{"formula": "ZnAl₄As₄S", "sg": "R3m, rhombohedral", "case": "ε_biax = +2.4% in the (0001) plane, all other strains zero", "xc": "DFT-PBEsol", "lowest zone-center optical phonon frequency (negative if imaginary) [cm⁻¹]": 50.77}
{"formula": "Sr₂Sn₄Sb₃As", "sg": "Cm, monoclinic", "xc": "DFT-PBEsol", "lowest zone-center optical phonon frequency (negative if imaginary) [cm⁻¹]": 40.76}
{"formula": "Mg₂CdZnS₄", "sg": "R3m, rhombohedral", "xc": "DFT-PBEsol", "lowest zone-center optical phonon frequency (negative if imaginary) [cm⁻¹]": 68.13, "mean κ_lat (T = 300 K) [W/m-K]": 1.466, "basal-plane (⊥ c) lattice thermal conductivity at room temperature [W/m-K]": 1.572, "average lattice thermal conductivity of the isotopically pure crystal at room temperature [W/m-K]": 1.470}
{"formula": "ScInGa₂N₄", "sg": "I4̄, tetragonal", "case": "using the YInGa₂N₄ cell parameters", "xc": "DFT-PBEsol", "lowest zone-center optical phonon frequency (negative if imaginary) [cm⁻¹]": 151.7, "orientationally averaged electronic relative permittivity ε_r,∞": 6.989, "n_avg (long-wavelength limit, mean over directions)": 2.644, "optical anisotropy Δn (n_e − n_o)": -0.053}
{"formula": "NaGaPbO4", "sg": "I-4", "xc": "MACE-MPA-0 (machine-learned potential)", "lowest zone-center optical phonon frequency (negative if imaginary) [cm⁻¹]": 122.5}
{"formula": "LaInSi₂", "sg": "P3̄m1, trigonal", "case": "-1.5% (112̄0) biaxial strain", "xc": "DFT-PBEsol", "lowest zone-center optical phonon frequency (negative if imaginary) [cm⁻¹]": 61.97}
{"formula": "alpha-Bi2SeO5", "sg": "Aem2", "case": "+0.8% biaxial strain in the (100) plane", "xc": "PET-OMat-S+D3(BJ) (machine-learned potential)", "lowest zone-center optical phonon frequency (negative if imaginary) [cm⁻¹]": -31.60}
{"formula": "YRhTe", "sg": "F4̄3m, cubic", "xc": "DFT-PBEsol", "lowest zone-center optical phonon frequency (negative if imaginary) [cm⁻¹]": 149.6}
{"formula": "Hg₄S₃Te", "sg": "R3m, rhombohedral", "xc": "Stillinger-Weber (force field)", "lowest zone-center optical phonon frequency (negative if imaginary) [cm⁻¹]": 31.51}
{"formula": "Li₅NBr₂", "sg": "Immm, orthorhombic", "xc": "DFT (LDA)", "lowest zone-center optical phonon frequency (negative if imaginary) [cm⁻¹]": 84.89}
{"formula": "L12 Ni₃Ge", "case": "uniaxial strain ε = +0.8% along [111]", "xc": "DFT-PBEsol", "lowest zone-center optical phonon frequency (negative if imaginary) [cm⁻¹]": 166.3}
{"formula": "HfSeTe", "sg": "P3m1, trigonal", "case": "under 4.5 GPa", "xc": "rVV10", "lowest zone-center optical phonon frequency (negative if imaginary) [cm⁻¹]": 93.71}
{"formula": "FrRb2TaO4", "sg": "I-42m", "case": "+2% biaxial strain in the (001) plane", "xc": "r2SCAN+D3(BJ)-ATM", "lowest zone-center optical phonon frequency (negative if imaginary) [cm⁻¹]": 28.69, "orientationally averaged electronic relative permittivity ε_r,∞": 2.709, "n_avg (long-wavelength limit, mean over directions)": 1.646, "optical anisotropy Δn (n_e − n_o)": 0.007}
{"formula": "fluorite-type PtSn₂", "case": "-2.4% (110) biaxial strain", "xc": "PET-OMAD-S (machine-learned potential)", "lowest zone-center optical phonon frequency (negative if imaginary) [cm⁻¹]": 121.5}
{"formula": "Mg₂CdZnTe₄", "sg": "P4̄m2, tetragonal", "case": "+1% (110) biaxial strain", "xc": "LDA+U", "lowest zone-center optical phonon frequency (negative if imaginary) [cm⁻¹]": 32.38, "orientationally averaged electronic relative permittivity ε_r,∞": 7.116, "n_avg (long-wavelength limit, mean over directions)": 2.667}
{"formula": "TlInCd₂F₄Cl₂", "sg": "I4mm, tetragonal", "case": "under 1 GPa", "xc": "DFT-PBEsol", "lowest zone-center optical phonon frequency (negative if imaginary) [cm⁻¹]": 44.64, "orientationally averaged electronic relative permittivity ε_r,∞": 3.838, "n_avg (long-wavelength limit, mean over directions)": 1.959}